First-principles data

formula, symmetry, case, theory, remark, result
interstitial O near SiO2 on polar Al0.25Ga0.75N faces, -, "5.1 Å into the Al0.25Ga0.75N from interface 2, the N face, (000-1), of Al0.25Ga0.75N against SiO2, bonded to 2 Al + 2 Ga at charge +2, bonded to 3 Al at charge -2", HSE06 hybrid DFT, one site in one model; not converged with the cell's size; this method missed its lab check, 0/-2 CTL relative to the Al0.25Ga0.75N VBM 2.69 eV; depth of the (0/-2) level below the Al0.25Ga0.75N conduction band minimum 1.03 eV; Fermi level above the amorphous SiO2 VBM at which charge states 0 and -2 have equal formation energy 3.64 eV; (0/-2) charge transition level below the CBM of amorphous SiO2 3.83 eV
a (001) superlattice of perovskite CaTiO3 and CaZrO3, -, "1 and 1 cation planes in turn, stress-free, space group P21, pseudocubic axes a ≤ b", r2SCAN+rVV10, "this method missed its lab check; the cell is polar, so this may be a frozen ferroelectric's response", soft TO mode frequency for E ∥ a 80 cm^-1; frequency of the soft mode polarized along b 143 cm^-1; soft-mode wavenumber along c 132 cm^-1; relative contribution of the soft mode to the lattice dielectric constant along a 0.13; Δε_soft/ε_ion along b 0.15; ratio of the soft-mode dielectric strength to the ionic permittivity along c 0.17
amorphous 5:1:6 indium-gallium-zinc oxide, -, "O atom (bonded to 2 In and 1 Zn at 1.94 to 2.24 Å), defect-free, quenched sample 7", r2SCAN with semicore states, such values missed their lab check; a learned potential made the glass, nuclear quadrupole coupling constant C_Q of ¹⁷O 3.13 MHz
wurtzite GaN, P63mc, "Fe on Ga's site next to Mg on Ga's site, charge -1, spin 5/2, about Cs symmetry, nucleus: Ga with 4 N at 1.91 to 1.96 Å, 3.21 Å from the atom with the most spin, mean of 2 alike", HSE06 hybrid DFT, the isotropic part lacks core polarization, ⁶⁹Ga isotropic hyperfine coupling 6.54 MHz; anisotropic part (A∥ − a_iso)/2 of the ⁶⁹Ga hyperfine interaction 0.86 MHz
molybdenum (Mo), "Im-3m, No. 229", "vacancy-mediated potassium diffusion, on Mo's site, paired with a vacancy of Mo", optB86b-vdW on r2SCAN geometries, not checked against measurements, "migration energy for three-dimensional diffusion 1.85 eV; highest saddle-point energy for solute jumps, relative to the most stable solute–vacancy pair 1.85 eV; binding energy of the solute–vacancy pair (positive values mean binding) 1.06 eV"
β-trisilicon tetranitride, "P63/m, No. 176", "Hf_{Si}–V_{N} pair, on the N site with 3 Si neighbours at a mean 1.74 Å, net spin 1 μB at charge -2 and 0 μB at charge -3", DD-r2SCAN + one-dimensional multiphonon theory with HSE06 coupling, "the repulsion is overstated; such values missed their lab check badly, and real capture can be far faster", "direct multiphonon electron capture cross-section at 300 K, charge state -2 2.5e-20 cm²"
wurtzite aluminium nitride, "P63mc, No. 186", "Mg_{Al}–V_{Al} pair, charge -1, spin 3/2, about Cs symmetry, nucleus: N with 2 Al at 1.83 Å and 1 Mg at 2.02 Å, with the most spin", r2SCAN on HSE06 geometries, in a test radical the isotropic part was over 25% off the all-electron value, a_iso(¹⁴N) 17.2 MHz; axial part b of the ¹⁴N hyperfine interaction (A∥ = a_iso + 2b) 11.7 MHz
CaF2, Fm-3m, "O on F's site next to a vacancy of F, in its lowest form at each charge", HSE06 hybrid DFT, the supercell may bias an open shell's anisotropy; not checked against measurements, "(+1/0) charge transition level above the VBM at -1.5% hydrostatic volume change 3.704 eV; (+1/0) charge transition level above the VBM at +1.5% hydrostatic volume change 3.731 eV; Ev-referenced +1/0 charge-state transition energy at -2% biaxial strain in the (001) plane, most favourable orientation 3.625 eV; Ev-referenced +1/0 charge-state transition energy at +2% biaxial strain in the (001) plane, most favourable orientation 3.636 eV; defect level E(+1/0) − Ev in the most stable orientation, uniaxially stressed along [110] to -1% strain 3.713 eV; defect level E(+1/0) − Ev in the most stable orientation, uniaxially stressed along [110] to +1% strain 3.709 eV"